{"compound": "an O vacancy with added F near the interface of monoclinic HfO2(001) on amorphous SiO2", "system": "0.8 Å into the monoclinic HfO2 from interface 2", "method": "r2SCAN", "remark": "one site in one model; shallow levels aren't counted; includes a wider rearrangement of the stack", "stable charge state with the Fermi level at the VBM of monoclinic HfO2 [e]": 1, "stable charge with the Fermi level at the CBM of monoclinic HfO2 [e]": -1}